Simulation summary

## zincblende indium arsenide, Cu interstitial, charge +1, no free-carrier scattering, 1e20 defects/cm³
PBEsol (partly with r²SCAN force constants) + T-matrix and Boltzmann transport results
remark: the same calculation in r2SCAN missed its lab check on dopants that give free carriers; the defect's scattering is probably a little low; the host's gap nearly or wholly closes in this functional
mean phonon scattering rate at 0.5 THz due solely to defect-induced IFC changes: 0.040 ns⁻¹
mean phonon scattering rate at 1 THz due solely to defect-induced IFC changes: 4.4 ns⁻¹
mean phonon scattering rate at 1.5 THz due solely to defect-induced IFC changes: 44 ns⁻¹
mean phonon scattering rate at 2 THz due solely to defect-induced IFC changes: 41 ns⁻¹

## gas-phase reaction GaH2(OiPr) → GaH + iPrOH
PBE0-D3(BJ) results
remark: not checked against measurements
enthalpy of reaction at 298 K: 127.8 kJ/mol
molar reaction entropy Δ_rS_m at 298 K and 1 bar: 145 J/(mol K)

## step in which adsorbed CHC(O)CHC(C)O and adsorbed O react to give adsorbed CC(O)CHC(C)O and adsorbed OH on Rh(211)
rev-vdW-DF2 results
C-H bond length in the transition state (breaking bond): 1.36 angstrom
r(H···O) of the newly forming bond in the transition structure: 1.27 angstrom
transition-state imaginary-mode wavenumber with immobile slab atoms, sign dropped: 1489 cm-1
net QTAIM charge on the adsorbate in the transition state: -1.75 e
ZPE(TS) − ZPE(reactant state): -0.13 eV

## reaction Ti(N(CH3)2)(Cp)* → Ti(Cp)* + N(CH3)2* on Al-terminated Al3Ti(110)
harmonic transition-state theory on r²SCAN+rVV10//rev-vdW-DF2 results
remark: the same calculation in rev-vdW-DF2 missed its lab check on barriers; the program warned about an electronic state
log10(kf/s⁻¹) at 200 °C: 4.7
log10(kf/s⁻¹) at 300 °C: 6.2
log10(kf/s⁻¹) at 400 °C: 7.2
log10(k_rev/s⁻¹) at 300 °C, per site at unit coverages: 3.6

## SiO2(101) (α-cristobalite, 4.9 Si–CH3 nm⁻²), N atom (in F2N; bonded to 2 F, and to C of the surface) of reacted NF3 (split into CH3F2N (with CH3 from the slab, with no bond to the surface) and F (on Si)), coverage 0.61 per nm²
PBEsol ΔSCF on r²SCAN+rVV10 geometries results
remark: its lab check passed, but had no case like this; other products may be lower; less sure, as electrons probably drifted into a level that the hole pulls down
N 1s core-electron binding energy (CEBE) from the adsorbate-free substrate's vacuum level on a scale anchored to one measured line: 409.21 eV

## gas-phase reaction cyclo[C(CH3)CH2CH2CHCHCH] → cyclo[C(CH3)CHCH2CHCHCH] + H
ωB97M(2)//PBE0-D3(BJ) results
remark: not checked against measurements
enthalpy of reaction at 298 K: 321.7 kJ/mol

## gas-phase dissociative electron attachment e⁻ + InH2(iPr) → InH(iPr)⁻ + H
B2GP-PLYP-D3(BJ)//ωB97X-D3(BJ) results
remark: not checked against measurements
thermodynamic energy threshold E_thr at 0 K: 1.55 eV

## hydroxylated α-Al2O3(0001) surface with 15.3 bridging OH groups per nm², C atom (in CH4Al; bonded to 3 H and Al) of reacted AlMe (turned into CH4Al (with H from the slab, on O)), coverage 0.73 per nm²
r²SCAN ΔSCF on r²SCAN+rVV10 geometries results
remark: its lab check passed, but had no case like this; other products may be lower
C 1s core-electron binding energy (CEBE) from the adsorbate-free substrate's vacuum level on a scale anchored to one measured line: 287.71 eV

## HfO2 in Pca21, Al on Hf's site next to N on O's site, in its lowest form at each charge
HSE06 hybrid DFT results
remark: not checked against measurements
transition level ε(−1/+1) measured from the VBM: 2.41 eV
dε(+1/-1)/dP, referenced to the VBM: -7 meV/GPa
pressure coefficient of EC − ε(+1/-1): 16 meV/GPa

## clean (0001) surface of ruthenium, reaction [C5H14NSi]* + AlCl3 → Cl* + [C5H14NSi]AlCl2* at a full inhibitor layer of (dimethylamino)trimethylsilane (bound by SiMe3(NMe2) → SiC5H14N* + ½ H2; 1.9 per nm²), 1.57 nm² cell, gas at 10 Pa
transition-state theory on r²SCAN+rVV10 results
remark: not checked against measurements; from a constrained structure, not a true saddle; other bonds change too; with estimated vibrations
log10 of the net rate per site in s⁻¹ at 150 °C, for this reaction in the absence of competing ones: -8.6
log10 of the net rate per site in s⁻¹ at 250 °C, for this reaction in the absence of competing ones: -4.5
log10 of the net rate per site in s⁻¹ at 350 °C, for this reaction in the absence of competing ones: -2.9

## diamond-cubic germanium, Mn interstitial, in the lowest form on its migration path
HSE06 hybrid DFT results
remark: the same calculation in r2SCAN missed its lab check
ΔV_rel (q = +2, EF = EV): 17.0 Å3
trace of the relaxation volume tensor for q = +2, EF at the CBM: 33.2 Å3

## the aqueous oxidation of the Si-Si bond of Si(OH)3-SiH2BH3⁻ (a cluster model of boron-doped silicon) by H2O2, 3 further explicit waters, etchant at 1 mol/L, multistep oxidation
r²SCAN-D4/SMD//B3LYP-D4 results
remark: this method missed its lab check; a lower path may exist
ΔG‡ at 25 °C (maximum rise in G from the reactants or any prior minimum): 76.2 kJ/mol
decadic logarithm of the Eyring–Polanyi rate per bond in s⁻¹ at 25 °C with etchant at 1 mol dm⁻³: -0.6

## a-InGaZnO4 (cooling rate 3 K/ps), O atom (bonded to 1 In, 1 Ga and 2 Zn; 2.91 Å from the defect) at interstitial H (charge -1; as H on metal; nearest metals Zn at 1.6 Å, Zn at 1.8 Å, Ga at 3.0 Å, Zn at 3.4 Å and Zn at 3.4 Å)
LAK on r²SCAN geometries results
remark: such values missed their lab check; a learned potential made the glass; usually not the lowest form at this charge; includes a lasting rearrangement of the glass
¹⁷O C_Q: -2.59 MHz

## zinc-blende BP in F-43m, interstitial Cu, charge +1, no free-carrier scattering, 1e20 defects/cm³
PBEsol (partly with r²SCAN force constants) + T-matrix and Boltzmann transport results
remark: the same calculation in r2SCAN missed its lab check on dopants that give free carriers
mean phonon relaxation rate due to defect scattering at 1.5 THz: 0.27 ns⁻¹
mean phonon relaxation rate due to defect scattering at 2 THz: 1.2 ns⁻¹
mean phonon relaxation rate due to defect scattering at 3 THz: 25 ns⁻¹
mean phonon relaxation rate due to defect scattering at 4 THz: 530 ns⁻¹
mean phonon relaxation rate due to defect scattering at 6 THz: 41 ns⁻¹
mean phonon relaxation rate due to defect scattering at 8 THz: 56 ns⁻¹

## WCl5 adsorbed on the W (110) facet
RPBE//rev-vdW-DF2 results
remark: the same calculation in rev-vdW-DF2 missed its lab check on binding energies; some starts fell apart, so it may be short-lived
harmonic Gibbs free energy of adsorption at 10 Pa and 200 °C: -2.16 eV
harmonic Gibbs free energy of adsorption at 10 Pa and 300 °C: -1.87 eV
harmonic Gibbs free energy of adsorption at 10 Pa and 400 °C: -1.58 eV

## extra Ge atom in amorphous fluorosilicate glass (SiOF) with 7% F, mean over cells' lowest sites
r2SCAN meta-GGA results
remark: not checked against measurements; the glass is a bond-switching model
transition level ε(+1/+2) measured from the VBM: 2.03 eV
transition level ε(0/+1) measured from the VBM: 3.30 eV